HSE06 hybrid DFT run on Sc4Pt3Ga [R-3m], (11-20) surface, 11.6 Å film finished: N(E) within ~0.2 eV of E_F = 0.447 states/eV per atom
r2SCAN+rVV10 run on Ti3Co2Ga3(10-10) slab [P-62m], 22.8 Å film finished: N(E) within ~0.2 eV of E_F = 0.602 states/eV per atom
r2SCAN meta-GGA run on ScAg8 [I4/mmm], (110) surface, 12.2 Å film finished: N(E) within ~0.2 eV of E_F = 0.451 states/eV per atom
HSE06 hybrid DFT run on Sr4Sb2N, film with its surfaces parallel to the (100) planes, about 10 Å thick (on the ordered crystal's own axes) finished: N(E) within ~0.2 eV of E_F = 0.918 states/eV per atom
DFT-LDA run on ZrSnS3Se [Cm] finished: N(E) within ~0.2 eV of E_F = 0.201 states/eV per atom
r2SCAN+rVV10 run on K2IrBr6(001) slab [C2/m], 17.8 Å film finished: N(E) within ~0.2 eV of E_F = 0.527 states/eV per atom, spin polarisation in the vicinity of the Fermi level = -88.06 %, maximum spin magnetic moment on a single atom = 0.570 μ_B
BEEF-vdW run on Ti3Co2Cu [P-3m1] finished: N(E) within ~0.2 eV of E_F = 0.992 states/eV per atom, spin polarisation in the vicinity of the Fermi level = 28.40 %, maximum spin magnetic moment on a single atom = 0.670 μ_B
WC run on AuAl8(110) slab [I4/mmm], 12.0 Å film (remark: doubtful) finished: N(E) within ~0.2 eV of E_F = 0.374 states/eV per atom